Calculated properties

Task: estimate the DFT (r2SCAN) result for intermetallic La12IrIn4 (Im-3m) (spin-unpolarized).
Answer: density 6.97 g/cm³, cohesive energy 4.19 eV/atom and states at Fermi level 1.288 per eV per atom

Experiment gives K2TiO3 (Cmcm) a density of 3.1 g/cm³ (orthorhombic, 298 K).
Q: What does DFT (r2SCAN) give for K2TiO3 (Cmcm)?
A: The density is 3.04 g/cm³ and the cohesive energy is 5.14 eV/atom.

Task: estimate the DFT (r2SCAN) result for the titanium gallium antimonide Ti10GaSb6 (P-31m).
Answer: density 6.80 g/cm³, energy above competing phases 5 meV/atom, cohesive energy 4.39 eV/atom and states at Fermi level 0.65 per eV per atom

Q: What does DFT (r2SCAN) give for Ta2Hf5C6O2 (R-3m)?
A: The density is 12.46 g/cm³, the energy above competing phases is 77 meV/atom, the cohesive energy is 8.08 eV/atom and the states at Fermi level is 0.16 per eV per atom.

Q: What does r2SCAN+rVV10 give for the potassium calcium antimonide KCaSb (F-43m)?
A: The density is 2.89 g/cm³ and the cohesive energy is 2.81 eV/atom.

Task: estimate the DFT (r2SCAN) result for the tungsten molybdenum gold silicide W2MoAu2Si5 (Pmmn).
Answer: density 11.48 g/cm³, energy above competing phases 22 meV/atom, cohesive energy 5.44 eV/atom and states at Fermi level 0.16 per eV per atom

Task: estimate the r2SCAN+rVV10 result for Na8HfS6O24 (P-3).
Answer: density 2.89 g/cm³ and cohesive energy 4.63 eV/atom

Task: estimate the DFT (r2SCAN) result for CdIr5NiMgB2 (P2/m).
Answer: density 15.04 g/cm³, energy above competing phases 43 meV/atom, cohesive energy 5.80 eV/atom and states at Fermi level 0.43 per eV per atom

Q: What does r2SCAN+rVV10 give for Zr2InAsTe2 (P-3m1)?
A: The density is 6.73 g/cm³, the cohesive energy is 4.74 eV/atom and the states at Fermi level is 0.284 per eV per atom.

Q: What does DFT (r2SCAN) give for the rubidium actinium fluoride Rb2AcF5 (Cmcm)?
A: The density is 4.89 g/cm³, the energy above competing phases is 96 meV/atom and the cohesive energy is 4.83 eV/atom.

Q: What does DFT (r2SCAN) give for Co3Rh2Pd4 (R-3m)?
A: The density is 11.02 g/cm³, the energy above competing phases is 40 meV/atom, the cohesive energy is 4.59 eV/atom and the states at Fermi level is 0.80 per eV per atom.

Q: What does DFT (r2SCAN) give for the thallium aluminum arsenide TlAlAs2 (I-42d)?
A: The density is 6.01 g/cm³, the energy above competing phases is 56 meV/atom and the cohesive energy is 3.13 eV/atom.

Q: What does r2SCAN+rVV10 give for the scandium iridium telluride Sc2IrTe6 (P-3m1)?
A: The density is 6.90 g/cm³, the energy above competing phases is 120 meV/atom, the cohesive energy is 4.26 eV/atom and the states at Fermi level is 0.59 per eV per atom.

Task: estimate the DFT (r2SCAN) result for Al6MgSiAs8 (P-42m).
Answer: density 3.68 g/cm³, energy above competing phases 8 meV/atom and cohesive energy 3.74 eV/atom

Task: estimate the DFT (r2SCAN) result for Al5P3Te3 (Cc).
Answer: density 3.67 g/cm³, energy above competing phases 47 meV/atom and cohesive energy 3.79 eV/atom

Task: estimate the r2SCAN+rVV10 result for CsVO3 (cesium vanadium trioxide) (Pbcm).
Answer: density 4.13 g/cm³, energy above competing phases -22 meV/atom and cohesive energy 5.44 eV/atom

Task: estimate the DFT (r2SCAN) result for Mn2SbTe (P-6m2).
Answer: density 6.36 g/cm³, energy above competing phases 106 meV/atom, cohesive energy 3.13 eV/atom and states at Fermi level 0.31 per eV per atom

Task: estimate the r2SCAN+rVV10 result for AlRh2Ni2NaKSi3 (P4mm).
Answer: density 4.77 g/cm³, energy above competing phases 134 meV/atom, cohesive energy 4.64 eV/atom and states at Fermi level 0.43 per eV per atom

Q: What does r2SCAN+rVV10 give for Nb6I13F (Cmc21)?
A: The density is 5.36 g/cm³, the energy above competing phases is 33 meV/atom and the cohesive energy is 3.79 eV/atom.

Q: What does DFT (r2SCAN) give for Tl3VO4 (thallium(I) orthovanadate) (Imm2)?
A: The density is 7.68 g/cm³, the energy above competing phases is 7 meV/atom and the cohesive energy is 4.46 eV/atom.

Task: estimate the r2SCAN+rVV10 result for the nickel telluride NiTe3 (P2/m).
Answer: density 7.44 g/cm³, cohesive energy 3.24 eV/atom and states at Fermi level 0.494 per eV per atom

Task: estimate the DFT (r2SCAN) result for the gadolinium scandium oxide GdScO2 (R-3m).
Answer: density 5.59 g/cm³, energy above competing phases 100 meV/atom and cohesive energy 6.51 eV/atom

Task: estimate the hybrid DFT (HSE06) result for the strontium bismuth iron oxide Sr2Bi3FeO12 (P-31m).
Answer: density 6.43 g/cm³ and energy above competing phases 106 meV/atom

Q: What does DFT (r2SCAN) give for the lanthanum tantalum nitride La6TaN8 (Fm-3m)?
A: The density is 6.90 g/cm³, the energy above competing phases is 153 meV/atom, the cohesive energy is 6.03 eV/atom and the states at Fermi level is 0.58 per eV per atom.